| crystal | system | functional | remark | result |
|---|---|---|---|---|
| gaseous BOI | name: iodooxoboron | binary-encounter-Bethe (BEB) theory on G0W0 levels//ωB97X-D3(BJ) | not checked against measurements | 12 eV total electron ionisation (EI) cross-section 0.173 Å²; 15 eV total electron ionisation (EI) cross-section 1.09 Å²; 20 eV total electron ionisation (EI) cross-section 2.95 Å²; 30 eV total electron ionisation (EI) cross-section 5.39 Å²; 50 eV total electron ionisation (EI) cross-section 7.29 Å²; 70 eV total electron ionisation (EI) cross-section 7.63 Å² |
| gaseous TeO2Br2 | name: dibromodioxotellurium | binary-encounter-Bethe (BEB) theory on Hartree-Fock orbitals with an ωB97M-V threshold | not checked against measurements | 12 eV total electron ionisation (EI) cross-section 0.0448 Å² |
| gaseous GaO2 | name: gallium dioxide | binary-encounter-Bethe (BEB) theory on Hartree-Fock orbitals with an ωB97M-V threshold | not checked against measurements | 12 eV total electron ionisation (EI) cross-section 0.195 Å²; 15 eV total electron ionisation (EI) cross-section 0.755 Å²; 20 eV total electron ionisation (EI) cross-section 1.84 Å² |
| gaseous c-C4H6F2 | name: 1,1-difluorocyclobutane | binary-encounter-Bethe (BEB) theory on G0W0 levels//ωB97X-D3(BJ) | not checked against measurements | 12 eV total electron ionisation (EI) cross-section 0.0181 Å²; 15 eV total electron ionisation (EI) cross-section 0.678 Å²; 20 eV total electron ionisation (EI) cross-section 2.71 Å²; 30 eV total electron ionisation (EI) cross-section 6.51 Å²; 50 eV total electron ionisation (EI) cross-section 10.2 Å²; 70 eV total electron ionisation (EI) cross-section 11.4 Å² |